First-principles data

Calculations on SrZrSi2 (Amm2) with LDA+SOC yield a calculated bandgap energy of 0.00 eV.
Calculations on TlMgLaMoO6 (#216) with DFT-PBE yield an a of 8.011 Å, a mass density of 7.228 g/cm3 and a mean distance to the closest neighbouring atom of 2.124 Å.
Calculations on ordered MnTe0.5Se0.5 (#156) with SCAN yield a total magnetic moment per atom of 2.50 μ_B/atom.
With DFT-PBEsol, we obtain for Na3Hg (#225) a calculated bandgap energy of 0.00 eV.
With DFT-r2SCAN, we obtain for RbBe3MnF9 (P-6c2) a largest local spin magnetic moment μ_spin of 4.650 Bohr magnetons.
Calculations on ZnSiS3 (#161) (-1% uniaxial strain along [0001]) with DFT-PBE yield an average transverse strain of 0.176 %.
Calculations on wurtzite AlP (#186) with rev-vdW-DF2 yield a bulk modulus B0 of 83 GPa. Experiment gives AlP (F-43m) a bulk modulus of 95 GPa.
Calculations on Nb2HfO6 (#136) with DFT-PBEsol yield a cell volume per atom of 11.9 Å³ per atom.
Calculations on ordered Ti0.5Zr0.5O2 (#166) with DFT-PBEsol yield a mass density of 5.651 g/cm3, a mean distance to the closest neighbouring atom of 2.084 Å, an a of 3.510 Å, a c-axis length of 16.77 Å and a mean bond length between the Ti site and its 8 nearest neighbours of 2.097 Å. Experiment gives Ti0.5Zr0.5O2 (orthorhombic, Pbcn) a density of 5.06 g/cm³.
With DFT (LDA), we obtain for ordered Ta0.25Nb0.75Co3 (#25) (-3.6% uniaxial strain along [010]) an electronic density of states near the Fermi level (within about 0.4 eV) of 1.115 states/eV per atom.
Calculations on Sr2NiWO6 (#124) with DFT-PBEsol (remark: not the ground state) yield a total magnetic moment per atom of 0.13 μ_B/atom.
With PET-MAD-S 1.6 (machine-learned potential), we obtain for ordered Zr1.5Ti0.5N (#6) (-2.4% biaxial strain in the (010) plane) a total energy per atom referenced to zero strain of 19.39 meV per atom and a mean in-plane stress σ∥ (positive = tensile) of -8.852 GPa.
Calculations on AlAs (-0.75% biaxial strain in the (001) plane) with GW (G₀W₀@LDA) yield a calculated bandgap energy of 1.86 eV. Experiment gives unstrained AlAs (zinc blende, F-43m) a band gap of 2.15 eV (300 K, indirect).
Calculations on TaCoGe2Si2 (R3m) with MACE-MPA-0 (machine-learned potential) yield a Voigt–Reuss–Hill shear modulus of 55.70 GPa, an E_Hill of 147.8 GPa, an elastic stiffness coefficient c11 of 181.2 GPa, an elastic stiffness coefficient c12 of 113.0 GPa, an elastic stiffness coefficient c13 of 111.0 GPa and an elastic stiffness coefficient c33 of 269.9 GPa.
Calculations on WSTe (#160) (+2.25% shear strain between [0001] and [1-100]) with PBE+D3(BJ) yield a total energy per atom referenced to zero strain of 1.022 meV per atom and a τ_shear of 0.736 GPa.
Calculations on ordered Sn0.4Si0.1Ge0.5 (#44) (-1.5% biaxial strain in the (001) plane) with DFT-PBE yield a calculated bandgap energy of 0.00 eV.
With rev-vdW-DF2, we obtain for ReSSe (#160) a cell volume per atom of 18.7 Å³ per atom.
Calculations on Be (#194) (at 4 GPa) with DFT-PBEsol yield an electronic density of states near the Fermi level (within about 0.2 eV) of 0.057 states/eV per atom, a ħω_p (directional average) of 5.771 eV, a Drude plasma frequency for light polarized in the basal plane of 6.182 eV, an unscreened plasma frequency along c of 4.843 eV, a direction-averaged ρλ of 18.80 10⁻¹⁶ Ω m² and a basal-plane resistivity scaling figure of merit (ρ0λ) of 16.73 10⁻¹⁶ Ω m².
Calculations on Mg2HfSiO6 (#146) with DFT (LDA) (remark: doubtful: it includes the strain energy of another functional's geometry) yield a formation energy per atom of -3.23 eV atom⁻¹.
Calculations on La3LuO4Cl4 (#107) with DFT-PBE yield an electron effective mass of 0.96 m0.
With DFT-PBEsol, we obtain for Pb2SnTiO6 (#99) (-1% biaxial strain in the (001) plane) an a of 5.558 Å, a c-axis length of 4.242 Å, a mass density of 8.578 g/cm3, a mean distance to the closest neighbouring atom of 2.040 Å, a shortest Ti–X distance (X in the first shell) of 1.751 Å and a maximum distance from Ti to its first-shell neighbors of 1.951 Å.
With DFT-PBEsol, we obtain for fluorite-type MgF2 (Fm-3m) an average electronic part of the relative permittivity of 2.164, an isotropically averaged refractive index n(λ → ∞) of 1.471 and a Δn (ne − no) of 0.000. As measured, MgF2 (P42/mnm) has a refractive index of 1.39 (at 633 nm) and a size of the birefringence of 0.012 (single crystal, green light, optically positive). As measured, MgF2 (rutile, P42/mnm) has an electronic permittivity of 1.9.
Calculations on ordered Hg0.25Zn0.75Te (#38) (-1% uniaxial strain along [010]) with DFT-PBEsol yield a calculated direct band gap of 0.531 eV.
With rigid-ion Morse (force field), we obtain for ordered Ge0.5Si0.5O2 (#4) (at 3 GPa) a cell volume per atom of 13.1 Å³ per atom.
With PBE+D3(BJ), we obtain for ZrSnSe4 (#10) (-3% biaxial strain in the (100) plane) (remark: doubtful: the k-mesh, or the interpolation on it, may be too coarse) an electronic density of states near the Fermi level (within about 0.2 eV) of 0.229 states/eV per atom.
Calculations on ordered Ga0.5Al0.5P0.5Sb0.5 (#25) with DFT-PBEsol yield a lowest q = 0 optical phonon frequency ν_opt (minus sign if imaginary) of 72.46 cm-1.
Calculations on MgCd2ZnS4 (P3m1) (+1.5% biaxial strain in the (0001) plane, other dimensions held) with DFT-PBEsol yield an εs of 9.2.
Calculations on HfIr2NiSi4 (#6) with DFT-PBE yield a mass density of 10.31 g/cm3, a mean distance to the closest neighbouring atom of 2.389 Å, an a of 5.007 Å, a lattice parameter b of 3.760 Å, a c-axis length of 6.372 Å and a conventional unit cell angle β of 99.92 °.
Calculations on In3GaP4 (P-4m2) with DFT-PBE yield a lowest q = 0 optical phonon frequency ν_opt (minus sign if imaginary) of 59.68 cm-1.
Calculations on wurtzite CdTe (#186) (started as Cmc21) with DFT (LDA) yield a bulk modulus B0 of 46 GPa. As measured, CdTe (4-coordinated) has a bulk modulus of 42 GPa.
With DFT-PBE, we obtain for ScGaO3 (#12) (remark: doubtful: it includes the strain energy of another functional's geometry) a formation energy per atom of -2.59 eV atom⁻¹.
Calculations on Ba2AlNbO6 (#225) with SevenNet-0 (machine-learned potential) yield a lowest q = 0 optical phonon frequency ν_opt (minus sign if imaginary) of 124.9 cm-1.